Computed values

At the LAK on r2SCAN geometries level, a Zn atom (bonded to 3 O; to 4 O without the defect; 2.68 Å from the defect) at interstitial H (charge -1; as a hydroxyl; nearest metals Ga at 2.5 Å, Ga at 2.6 Å, Zn at 2.7 Å, Zn at 2.7 Å and Zn at 3.0 Å) in amorphous In-Ga-Zn oxide (In:Ga:Zn = 2:1:2) (remark: such values missed their lab check; a learned potential made the glass; it may ionize in a larger cell; metals trap two of the electrons, and in HSE06 such forms are almost never as stable as charge +1; includes a lasting rearrangement of the glass) shows a zinc-67 quadrupolar coupling C_Q of -9.2 MHz. At the LAK on r2SCAN geometries level, a Zn atom (bonded to 5 O; 3.93 Å from the defect) at interstitial H (charge +1; as a hydroxyl; nearest metals Zn at 2.2 Å, In at 2.6 Å, Ga at 2.7 Å, In at 2.8 Å and Ga at 2.9 Å) in amorphous InGaZnO4 (a-InGaZnO4) (remark: such values missed their lab check; a learned potential made the glass) shows a zinc-67 quadrupolar coupling C_Q of 19.1 MHz. According to LAK on r2SCAN geometries, a Zn atom (bonded to 4 O; to 5 O without the defect; 2.26 Å from the defect) at an O vacancy holding one H (charge +1; as H on metal; the missing O was bonded to 1 Ga and 3 Zn; nearest metals Ga at 1.7 Å, Zn at 2.1 Å, Zn at 2.1 Å, Zn at 2.3 Å and Ga at 3.0 Å) in amorphous InGaZnO_x (In/Ga/Zn molar ratio 1/3/2) (remark: such values missed their lab check; a learned potential made the glass) has a zinc-67 quadrupolar coupling C_Q of -36.2 MHz. At the LAK on r2SCAN geometries level, a Zn atom (bonded to 5 O; 3.60 Å from the defect) at an O vacancy holding one H (charge +1; as H on metal; the missing O was bonded to 1 In and 3 Zn; nearest metals Zn at 1.9 Å, In at 2.1 Å, Zn at 2.3 Å, Zn at 2.8 Å and Zn at 3.2 Å) in amorphous In-Zn oxide (In:Zn = 1:3) (remark: such values missed their lab check; a learned potential made the glass) shows a zinc-67 quadrupolar coupling C_Q of 13.3 MHz. At the HSE06 on r2SCAN geometries level, a Zn atom (bonded to 4 O; 3.99 Å from the defect) at an O vacancy (charge 0; the missing O was bonded to 3 Ga; nearest metals Ga at 1.6 Å, Ga at 1.6 Å, Ga at 2.4 Å, Ga at 3.2 Å and Zn at 3.4 Å) in amorphous In-Ga-Zn oxide (In:Ga:Zn = 1:2:1) (remark: such values missed their lab check; a learned potential made the glass) shows a zinc-67 quadrupolar coupling C_Q of -17.8 MHz. At the HSE06 on r2SCAN geometries level, a Zn atom (bonded to 4 O; 3.85 Å from the defect) at an O vacancy (charge +2; the missing O was bonded to 1 In, 1 Ga and 1 Zn; nearest metals Zn at 2.1 Å, Ga at 2.4 Å, In at 2.5 Å, In at 3.0 Å and Zn at 3.0 Å) in amorphous InGaZnO_x (In/Ga/Zn molar ratio 4/2/3) (remark: such values missed their lab check; a learned potential made the glass) shows a zinc-67 quadrupolar coupling C_Q of 21.2 MHz. At the HSE06 on r2SCAN geometries level, a Zn atom (bonded to 3 O; to 4 O without the defect; 2.26 Å from the defect) at an O vacancy holding one H (charge +1; as H on metal; the missing O was bonded to 1 Ga and 2 Zn; nearest metals Ga at 1.9 Å, Zn at 2.0 Å, Zn at 2.3 Å, In at 3.0 Å and Ga at 3.4 Å) in amorphous In-Ga-Zn oxide (In:Ga:Zn = 5:1:3) (remark: such values missed their lab check; a learned potential made the glass; the sign means little, as η is near 1) shows a zinc-67 quadrupolar coupling C_Q of -45.7 MHz. At the r2SCAN with semicore states level, a Zn atom (bonded to 4 O at 1.93 to 2.04 Å) in a-Ga-Zn-O (cation ratio Ga:Zn = 1:1) (defect-free, melt-quenched sample 1) (remark: such values missed their lab check; a learned potential made the glass) shows a zinc-67 quadrupolar coupling C_Q of 16.7 MHz. At the HSE06 on r2SCAN geometries level, a Zn atom (bonded to 4 O; 3.37 Å from the defect) at interstitial H (charge +1; as a hydroxyl; nearest metals Ga at 2.4 Å, Zn at 2.4 Å, Zn at 2.6 Å, Ga at 3.2 Å and Zn at 3.4 Å) in amorphous InGaZnO_x (In/Ga/Zn molar ratio 1/3/6) (remark: such values missed their lab check; a learned potential made the glass) shows a zinc-67 quadrupolar coupling C_Q of 19.6 MHz. At the HSE06 on r2SCAN geometries level, a Zn atom (bonded to 4 O; 3.70 Å from the defect) at interstitial H (charge -1; as a hydroxyl; nearest metals Zn at 2.3 Å, Zn at 2.4 Å, Ga at 2.5 Å, Zn at 2.5 Å and Zn at 2.6 Å) in a-Ga-Zn-O (cation ratio Ga:Zn = 1:5) (remark: such values missed their lab check; a learned potential made the glass; it may ionize in a larger cell; metals trap two of the electrons, and in HSE06 such forms are almost never as stable as charge +1; includes a lasting rearrangement of the glass) shows a zinc-67 quadrupolar coupling C_Q of -30.0 MHz. At the r²SCAN level, a Zn atom (bonded to 4 O at 1.90 to 2.05 Å) in amorphous InGaZnO_x (In/Ga/Zn molar ratio 1/1/2) (defect-free, melt-quenched sample 3) (remark: such values missed their lab check; a learned potential made the glass) shows a zinc-67 quadrupolar coupling C_Q of -18.5 MHz and an electric field gradient asymmetry parameter of 0.71. At the LAK on r2SCAN geometries level, a Zn atom (bonded to 4 O; 4.00 Å from the defect) at an O vacancy holding two H (charge 0; as two H on metals; the missing O was bonded to 2 In and 1 Ga; nearest metals Ga at 1.8 Å, In at 2.1 Å, Zn at 3.0 Å, In at 3.2 Å and Zn at 3.4 Å) in amorphous In-Ga-Zn oxide (In:Ga:Zn = 5:1:6) (remark: such values missed their lab check; a learned potential made the glass; includes a lasting rearrangement of the glass) shows a zinc-67 quadrupolar coupling C_Q of 21.5 MHz. According to r²SCAN, a Zn atom (bonded to 4 O and 1 H; to 4 O without the defect; 1.71 Å from the defect) at an O vacancy holding one H (charge -1; as H on metal; the missing O was bonded to 4 Zn; nearest metals Zn at 1.1 Å, Zn at 1.6 Å, Zn at 2.2 Å, Zn at 3.2 Å and Zn at 3.3 Å) in amorphous In-Ga-Zn oxide (In:Ga:Zn = 1:1:4) (remark: such values missed their lab check; a learned potential made the glass; metals trap two of the electrons, and in HSE06 such forms are almost never as stable as charge +1; includes a lasting rearrangement of the glass) has a zinc-67 quadrupolar coupling C_Q of 16.7 MHz and an electric field gradient asymmetry parameter of 0.82. According to LAK on r2SCAN geometries, a Zn atom (bonded to 4 O at 1.91 to 2.14 Å) in amorphous InGaZnO_x (In/Ga/Zn molar ratio 2/1/1) (defect-free, melt-quenched sample 4) (remark: such values missed their lab check; a learned potential made the glass) has a zinc-67 quadrupolar coupling C_Q of -24.4 MHz. According to HSE06 on r2SCAN geometries, a Zn atom (bonded to 4 O; 2.35 Å from the defect) at interstitial H (charge +1; as a hydroxyl; nearest metals Zn at 2.3 Å, Zn at 2.4 Å, In at 2.4 Å, Zn at 2.4 Å and In at 2.8 Å) in a-In-Zn-O (cation ratio In:Zn = 1:2) (remark: such values missed their lab check; a learned potential made the glass) has a zinc-67 quadrupolar coupling C_Q of 23.9 MHz.